| formula | case | theory | remark | result |
|---|---|---|---|---|
| W(001)/orthorhombic Hf$_{0.5}$Zr$_{0.5}$O$_2$/W(001) stack with 6.0 extra O atoms per nm² | W atom (bonded to 1 H at 2.02 Å, 1 O at 2.05 Å and 8 W at 2.62 to 3.43 Å; bonded to the added H; in the electrode's outer plane that the polarization points towards) at H on O's site (1.1 Å outside the electrode's outer plane that the polarization points towards) in a stack | LAK ΔSCF on r²SCAN geometries | atoms' shifts narrowly missed their lab check; one small model of the interface; the stack has a lower, rebuilt form; includes a wider rearrangement of the stack | W 4f7/2 BE (vs. E$_F$, calibrated to one measured line) 31.22 eV; W 4f binding energy shift with respect to the average peak position within the electrode without the defect 0.19 eV |
| methylated amorphous SiO2 (a model of SiOCH), with 2.8 Si-CH3 and 1.4 OH per nm² | reaction C-H* + RuO4 → C-(RuO4·H)* at a full inhibitor layer of butylphosphonic acid (bound by BuPO3H2 + OH* → PC4H10O3* + H2O; 0.7 per nm²), 1.45 nm² cell, gas at 10 Pa | transition-state theory on ωB97M-V//r²SCAN+rVV10 | not checked against measurements; its electronic state is in doubt; one patch of a glass that a learned potential made; the slab may have a lower form; with estimated vibrations | log₁₀ of the net reaction rate per surface site (s⁻¹) at 150 °C, side reactions ignored -10.1; log₁₀ of the net reaction rate per surface site (s⁻¹) at 250 °C, side reactions ignored -8.1; log₁₀ of the net reaction rate per surface site (s⁻¹) at 350 °C, side reactions ignored -6.7 |